First-principles data

Compound  Case  Theory  Remark  Result
bare Mo(110) surface  Mo(CO)6 adsorbed on a full inhibitor layer of butyl(dimethylamino)dimethylsilane (bound by SiMe2(nBu)(NMe2) → SiC8H20N* + ½ H2; 2.0 per nm²), slab cell with a surface area of 1.54 nm²  r2SCAN+rVV10  -  shortest distance from the molecule's O to an inhibitor's H 2.32 Å; height of the precursor's Mo above the undisturbed layer's top heavy atom 0.5 Å; net Bader charge of the adsorbed molecule -0.10 e
clean TiN (100) facet  RuO4 adsorbed on a full inhibitor layer of butanethiol (bound by BuSH → C4H9S* + ½ H2; 5.6 per nm²), less one molecule per cell,, slab cell with a surface area of 1.78 nm²  r2SCAN+rVV10  its electronic state is in doubt; the adsorbed precursor is ionized, so this holds only at about one per cell; the reference layer relaxed to a lower form  shortest distance from the molecule's O to an inhibitor's H 2.45 Å; height of the precursor's Ru above the undisturbed layer's top heavy atom 0.9 Å; net Bader charge of the adsorbed molecule -0.46 e
a-SiO₂ with a surface OH coverage of 4.1 per nm²  Mo(CO)6 adsorbed on a full inhibitor layer of butyltrihydroxysilane (bound by Si(nBu)(OH)3 + H* → SiC4H11O2* + H2O; 2.8 per nm²), slab cell with a surface area of 1.45 nm²  r2SCAN+rVV10  one patch of a glass that a learned potential made; the slab has a lower form  shortest distance from the molecule's O to an inhibitor's H 2.55 Å; height of the precursor's Mo above the undisturbed layer's top heavy atom 0.1 Å; net Bader charge of the adsorbed molecule -0.03 e
bare W(110)  Hf(NO3)4 adsorbed on a full inhibitor layer of acetic acid (bound by AcOH → C2H3O2* + ½ H2; 7.4 per nm²), 1.48 nm² cell  r2SCAN+rVV10  the adsorbed precursor is ionized, so this holds only at about one per cell  shortest distance from the molecule's O to an inhibitor's H 2.51 Å; height of the precursor's Hf above the undisturbed layer's top heavy atom 4.1 Å; net Bader charge of the adsorbed molecule -0.49 e